Y2Ge2O7 in P21/c, monoclinic | r²SCAN | net moment: 0.0 μB/atom